Formula  Space group  Functional  Result
TlGeVTe3  P2_1/m  r2SCAN+rVV10  Tl 6s electron count per atom (filled states) 1.9; normalized first moment of the occupied Tl 6s projected density of states about EF -5.66 eV; Tl 6p electron count per atom (filled states) 1.1; Ge 4s electron count per atom (filled states) 1.6; normalized first moment of the occupied Ge 4s projected density of states about EF -8.21 eV; Ge 4p electron count per atom (filled states) 2.4
Ba3Mg8Ag3  Immm  r2SCAN  reflectivity at 450 nm 60 %; reflectivity at 550 nm 69 %; reflectivity at 633 nm 73 %; reflectivity at 650 nm 74 %
Ca2Eu2BiAsO  I4mm  r2SCAN+rVV10  total spin magnetization with SOC 13.96 μB per formula unit
Na2PbV2O7  R32  r2SCAN shifted to the HSE06 gap  refractive index perpendicular to the c axis at 589 nm 1.92; refractive index n in the crystallographic c direction at λ = 589 nm 1.87
MgMn4Pd5  Pmmm  r2SCAN  mean Bader effective charge QB of Mg 1.58 e; mean Bader effective charge QB of Mn 0.77 e; mean Bader effective charge QB of Pd -0.93 e
RbK3Na2Br6  C2/m  r2SCAN + spin-orbit coupling  valence-band spin splitting 0.00 meV; valence-band spin-splitting coefficient α 0.00 eV Å; spin splitting ΔCB 0.00 meV; CB spin-splitting coefficient α 0.00 eV Å
Sr2Ir3CuSb4  P-4m2  r2SCAN  bulk resistivity times mean free path along the axis where the product is largest 40.0 ×10⁻¹⁶ Ω m²
TiW2  I4/mmm  r2SCAN  calculated band gap including spin-orbit coupling 0.00 eV
Cs3ClF2  P-3m1  r2SCAN+rVV10 shifted to the HSE06 gap  refractive index perpendicular to the c axis at 589 nm 1.59; refractive index n in the crystallographic c direction at λ = 589 nm 1.60
LaRhO3  Imma  r2SCAN  ΔE(VB1–VB2) 0.22 eV
MoRuB  Pnma  r2SCAN  formation energy -0.28 eV/atom
KAg3HfS4  P-43m  r2SCAN+rVV10  calculated minimum direct band gap with spin-orbit coupling 2.18 eV
LiBiZnF6  P-31c  r2SCAN  mean Bader effective charge QB of Li 0.92 e; mean Bader effective charge QB of Bi 2.29 e; mean Bader effective charge QB of Zn 1.52 e; mean Bader effective charge QB of F -0.79 e
La3Tc2O10  C2/m  r2SCAN  hole effective mass along b 5.9 mₑ; valence-band hole effective mass at an angle of 12° to the reciprocal axis a* 10 mₑ; mh* (12° from c) 30 mₑ
C18H28N4O2S2Si  P-1  r2SCAN+rVV10  C11 17.4 GPa; C12 9.0 GPa; C13 9.5 GPa; C22 15.5 GPa; C23 9.7 GPa; C33 15.8 GPa
BaGaF5  C2/c  r2SCAN  mean Bader effective charge QB of Ba 1.76 e; mean Bader effective charge QB of Ga 2.20 e; mean Bader effective charge QB of F -0.79 e